First-principles data

Within r²SCAN + SOC + Boltzmann transport with a constant relaxation time, GeNb3S6 [P6_3/mcm, #193] (structure optimized with r2SCAN) (remark: the same calculation in r2SCAN missed its lab check on Hall coefficients for a constant mean free path; so anisotropic that a polycrystal's value can lie far from the mean) is found to have a weak-field ordinary Hall coefficient at 295 K with the magnetic field along the a axis of 7.78 ×10⁻¹⁰ m³/C, an ordinary part of the weak-field Hall coefficient at 295 K for H//c (RH < 0 if electron-like) of 13.0 ×10⁻¹⁰ m³/C and a directional mean of the ordinary Hall coefficient for ωcτ ≪ 1 at 295 K (RH < 0 for electrons) of 9.50 ×10⁻¹⁰ m³/C.
Within r²SCAN + SOC + Boltzmann transport with a constant relaxation time, BaRh2Ge2 [I4/mmm] (r2SCAN structure) (remark: the same calculation in r2SCAN missed its lab check on Hall coefficients for a constant mean free path; the mean Hall coefficient's sign depends on the scattering that is assumed) is found to have a weak-field ordinary Hall coefficient at 295 K with the magnetic field along the a axis of 10.6 ×10⁻¹⁰ m³/C, an ordinary part of the weak-field Hall coefficient at 295 K for H//c (RH < 0 if electron-like) of -12.5 ×10⁻¹⁰ m³/C and a directional mean of the ordinary Hall coefficient for ωcτ ≪ 1 at 295 K (RH < 0 for electrons) of 2.90 ×10⁻¹⁰ m³/C.
Sn2Au7Cs4 [R-3m, #166] (structure optimized with r2SCAN) was studied in PBEsol + Boltzmann transport with a constant relaxation time (remark: the same calculation in r2SCAN missed its lab check on Hall coefficients for a constant mean free path; a component's sign depends on the scattering that is assumed), where its weak-field ordinary Hall coefficient at 295 K with the magnetic field along the a axis equals -1.52 ×10⁻¹⁰ m³/C, its ordinary part of the weak-field Hall coefficient at 295 K for H//c (RH < 0 if electron-like) equals -27.1 ×10⁻¹⁰ m³/C and its directional mean of the ordinary Hall coefficient for ωcτ ≪ 1 at 295 K (RH < 0 for electrons) equals -10.0 ×10⁻¹⁰ m³/C.
delta-Ga3Ni5 (r2SCAN-optimized geometry with lattice parameters c < a < b) was studied in LAK + Boltzmann transport with a constant mean free path (remark: the same calculation in r2SCAN missed its lab check; a component's sign depends on the scattering that is assumed), where its weak-field ordinary Hall coefficient at 295 K with the magnetic field along the a axis equals -2.29 ×10⁻¹⁰ m³/C, its ordinary low-field Hall coefficient RH for B ∥ b at 295 K (negative for electrons) equals -3.74 ×10⁻¹⁰ m³/C, its ordinary part of the weak-field Hall coefficient at 295 K for H//c (RH < 0 if electron-like) equals -0.660 ×10⁻¹⁰ m³/C and its directional mean of the ordinary Hall coefficient for ωcτ ≪ 1 at 295 K (RH < 0 for electrons) equals -2.23 ×10⁻¹⁰ m³/C.